Calculated properties

Sr2ScAsO6 in Fm-3m, cubic by HSE06 -> volume 11.8 Å³/atom